Calculated properties

[harmonic transition-state theory on rev-vdW-DF2] the reaction NHN* → N2* + H* on Rh(100) (remark: this method missed its lab check on barriers): lg(k_fwd/s⁻¹) at 200 °C = 6.1, lg(k_fwd/s⁻¹) at 300 °C = 7.4, lg(k_fwd/s⁻¹) at 400 °C = 8.4, lg(k_rev/s⁻¹) at 300 °C, site-normalised, unit coverages = 2.9
[RPBE//r2SCAN+rVV10] GaF3(01-12) (5-fold-coordinated site), reaction Ga* + 3 F* + 2 PEt3(g) → Ga vacancy + GaF3(PEt3)2(g) at a top Ga atom (originally bonded to 5 F), 2.01 nm^2 surface supercell (remark: not checked against measurements): overall ΔE per removed atom = 0.60 eV
[HSE06 ΔSCF on r2SCAN+rVV10 geometries] bare TiO2 anatase (101) surface, C atom (in C6H14N; bonded to H, N and 2 C; C-N 1.48 Å, C-C 1.53 Å) of the adsorbed product of the step SiH3* → SiH2* + H* (earlier: SiH3(NiPr2) dissociates at its bond to NiPr2), adsorbed at a surface density of 0.86 × 10¹⁴ per cm² (remark: not checked against measurements; the product may have lower forms): core-level C 1s binding-energy shift (relative to C bonded to H, N and 2 C in gaseous SiH3(NiPr2)) = -0.97 eV
[HSE06//r2SCAN+rVV10] initially unpassivated 4H-SiC(11-20) with 3.7 nm⁻² adsorbed O, 1.07 nm^2 surface supercell (remark: a lower structure may exist; a rebuilt layer, which a real surface needn't reach; r2SCAN+rVV10 missed its lab check on level shifts): vacuum level offset between the modified and unmodified surfaces (modified minus unmodified), referenced to the bulk-like region of the slab = 0.13 eV
[ωB97X-D3(BJ)] transition state of the gas-phase ligand exchange Ru(CH3)Cp(CO)2 + AlCl3 → Ru(CH3)Cl(CO)2 + AlCpCl2, spin multiplicity 1, reaction step 1/2: Al–C separation for the bond created by the reaction = 2.12 Å, aluminum-carbon bond order from Mayer analysis for the bond that the reaction forms = 0.58
[rev-vdW-DF2] CH2 adsorbed on Ir(111) precovered with 1.9 hfac per nm², 1.61 nm² cell, hfac: hexafluoroacetylacetonate: adsorbate net charge from Bader charge analysis = -0.15 e, ΔΦ_ads = -0.07 eV, highest adsorbate normal-mode frequency (harmonic approximation) = 2988 cm^-1
[r2SCAN+rVV10] La2Hf2O7 glass, one H2O molecule (remark: not checked against measurements; a learned potential made the glass; for the intact gas, which may also react with the glass; in some cells a lower site may be missing, or the energy may include a settling of the glass): dissolution energy at the most favourable site (referenced to the free gas, negative for binding, 2-cell median) = -0.80 eV, E_sol + ΔZPE (lowest-energy site, free-gas reference, negative if bound, median of 2 cells) = -0.69 eV
[r2SCAN+rVV10] monoclinic arsenic triselenide, Ir incorporated on the As sublattice (Ir_As), 4e position, CN = 3 (Se), average neighbour distance 2.43 Å: nearest-neighbour Ir–Se distance, charge state +1 = 2.36 Å, off-center displacement of Ir (charge state +1) = 0.66 Å, nearest-neighbour Ir–Se distance, charge state 0 = 2.46 Å, off-center displacement of Ir (charge state 0) = 0.70 Å, nearest-neighbour Ir–As distance, charge state -2 = 2.42 Å, off-center displacement of Ir (charge state -2) = 1.28 Å
[DD-PBE0] oxygen vacancy in amorphous In–Al–Zn–O (In:Al:Zn = 3:1:2), site-averaged (remark: a learned potential made the glass; not checked against measurements): lowest single-hop barrier, charge +2, vacancy moving = 0.64 eV
[harmonic transition-state theory on optB88-vdW//rev-vdW-DF2] surface reaction Mo((CH3)3CN)2Cl2(a) → Mo(CH3C(CH2)(CH3)N)((CH3)3CN)Cl2(a) + H(a) on Mo(110) with a preadsorbed Al density of 14.3 nm⁻², cell cross-section 1.75 nm^2 (remark: the same calculation in rev-vdW-DF2 missed its lab check on clean surfaces' barriers; an adsorbed state may be short-lived; it may split as it lands; may be too fast, as any rise to the separated fragments isn't counted): lg(k_fwd/s⁻¹) at 200 °C = 3.5, lg(k_fwd/s⁻¹) at 300 °C = 5.1, lg(k_fwd/s⁻¹) at 400 °C = 6.3
[binary-encounter-Bethe (BEB) theory on G0W0 levels//ωB97X-D3(BJ)] gaseous NF2Cl, name: chlorodifluoroamine (remark: not checked against measurements): electron energy at the peak of the ionisation cross section = 98 eV
[r²SCAN] a-InGaZnO (In:Ga:Zn = 3:2:1), O atom (bonded to 3 In and 1 Ga; 2.40 Å from the defect) at an O vacancy (charge 0; the missing O was bonded to 2 In, 1 Ga and 1 Zn; nearest metals Ga at 1.5 Å, In at 2.1 Å, In at 2.6 Å, Zn at 2.9 Å and Zn at 3.0 Å) (remark: such values missed their lab check; a learned potential made the glass): electric quadrupole coupling constant C_Q of the O-17 nucleus = -2.26 MHz, η (EFG) = 0.47
[r²SCAN] single-layer α-In2Se3-structured AlGaSe3 with atomic planes Se/Al/Se/Ga/Se from the bottom up, reference: polar form with bottom tetrahedral metal, AbCaB configuration with both cations octahedral and the middle anion centred, at its own equilibrium lattice constant (remark: not checked against measurements): energy relative to the polar form = 205.39 meV per 5-atom cell
[r2SCAN+rVV10] hydroxyl-terminated hexagonal La2O3(0001) with a surface OH density of 10.0 nm⁻², Cl atom (bonded to Hf) of intact adsorbed HfCl4, adsorbed at a surface density of 0.83 × 10¹⁴ per cm² (remark: one of several forms of this termination; the surface is metastable, as it has a lower form; a bond of the surface opens): bond distance R(Cl–Hf) = 2.45 Å, height along the surface normal, measured from the adsorbate-free slab's topmost heavy atom = 3.0 Å
[HSE] Zn2SnO4 (zinc orthostannate) in P4_122, P incorporated on the Sn sublattice (P_Sn) (remark: this method missed its lab check): highest stable charge state = 1 e, lowest stable charge state = 0.00 e
[B2GP-PLYP-D3(BJ)//ωB97X-D3(BJ)] gas-phase dissociative ionization e⁻ + BMe2(dmae) → BMe(dmae)⁺ + CH3 + 2 e⁻, dmae: 2-dimethylaminoethoxo (remark: not checked against measurements): thermodynamic energy threshold E_thr at 0 K = 7.66 eV
[optB88-vdW//rev-vdW-DF2] cyclo[C(CHCH2)CHCHCHCH] adsorbed on Al-terminated Ni2Al3(10-11) (remark: the same calculation in rev-vdW-DF2 missed its lab check): ΔE_form (ref. CH4(g) and H2(g)) = 5.61 eV
[rev-vdW-DF2] bare MgO(100), ordered monolayer of the amine C12H27N (R-NH2 → RNH2*, R = dodecyl), 4.55 molecules per nm², 2 per cell (remark: not checked against measurements): energy change per molecule on reaction of the gas with the uncoated surface (negative if energy is released) = -1.57 eV, ΔE_rxn per unit area (vs uncoated surface + gas, negative if exothermic) = -7.1 eV/nm²
[DD-PBE0 on HSE06 geometries] cubic yttrium oxide in Ia-3, H–H defect pair (H_i–H_i), charge +1, spin 1/2, about C1 symmetry, nucleus: O with 4 Y at 2.26 to 2.33 Å and 1 H at 2.40 Å, 2.4 Å from the atom with the most spin (remark: this charge is never the stable one): isotropic ¹⁷O HFCC = -18.3 MHz, ¹⁷O dipolar hyperfine coupling T (A∥ = a_iso + 2T) = -11.8 MHz, ¹⁷O quadrupolar coupling constant CQ = -1.26 MHz, Voronoi atomic spin population ρ = 0.067 electrons
[r²SCAN] non-crystalline In-Zn oxide of metal composition In:Zn = 2:1, O atom (bonded to 1 In and 3 Zn; 3.44 Å from the defect) at interstitial H (charge -1; as H on metal; nearest metals Zn at 1.9 Å, In at 2.0 Å, Zn at 2.1 Å, Zn at 2.8 Å and In at 3.3 Å) (remark: not checked against measurements; a learned potential made the glass; usually not the lowest form at this charge; without the cell's charged background, about 0.2 eV higher per unit of positive charge; with the core hole its sign may differ): O 1s binding energy shift in the initial-state approximation, relative to the O mean in the pristine film = 0.01 eV, initial-state contribution to the O 1s binding energy shift, referenced to the same atom with no defect present = -0.04 eV
[r2SCAN+rVV10] a free-standing (001) film of 6 cation layers cut from polar orthorhombic (Pca21) HfO2, polar axis c, with 4 H2O taken up on each face per 26 Å² cell, faces named by its polarization as cut (remark: not checked against measurements; the film left that phase as it relaxed, and what it became depends on the search; some molecules are loosely bound and turn easily; sensitive to the arrangement of H): vacuum level offset ΔE_vac (positive polar face minus negative polar face) = -1.54 eV
[LC-ωPBE-D3(BJ)/SMD//B3LYP-D4] SiH2(SiH3)-H + CH3COOOH reaction (Si-H oxidation in water, cluster model of Si), etchant conc. 1 M, single-step oxidation, 3 added explicit H₂O (remark: this method missed its lab check): relative Gibbs energy of the pre-reactive complex (25 °C, separated reactants as zero) = 23.4 kJ/mol, relative Gibbs energy of the TS referenced to separated reactants (Si-O forms, H-O forms, Si-H breaks, O-O breaks, H transfers, 25 °C) = 159.8 kJ/mol, relative free energy of the product complex (PC) at 25 °C, with the sum of the isolated reactants set to zero = -393.6 kJ/mol
[PBEsol on r2SCAN+rVV10 geometries] a free-standing (101) film of 6 cation layers cut from tetragonal (P42/nmc) ZrO2, indexed on a 3.6 × 3.6 × 5.2 Å cell, with 2 H2O taken up on each face, doped with 2 Y for Zr and 1 O vacancy per 45 Å² cell, dopants in the outermost cation layer (remark: not checked against measurements): E_sol vs. Y2O3 (bixbyite, consumed) and ZrO2 (monoclinic, released) = -0.650 eV per Y
[r²SCAN] amorphous In-Zn oxide (In:Zn = 1:2), O atom (bonded to 5 Zn; 2.76 Å from the defect) at an O vacancy (charge +2; the missing O was bonded to 1 In and 3 Zn; nearest metals Zn at 1.9 Å, Zn at 2.3 Å, In at 2.3 Å, Zn at 2.6 Å and Zn at 2.9 Å) (remark: such values missed their lab check; a learned potential made the glass): electric quadrupole coupling constant C_Q of the O-17 nucleus = 2.08 MHz, η (EFG) = 0.37